Computed values

Formula	Space group	Functional	Result	lab value
zinc-blende lead selenide	-	HSEsol	calculated bandgap 0.9 eV	PbSe (phase not stated): band gap = 0.27 eV (300 K, direct, at L point)
rhombohedral cesium germanium bromide	R3m, no. 160	r2SCAN meta-GGA	calculated smallest direct gap 1.616 eV	-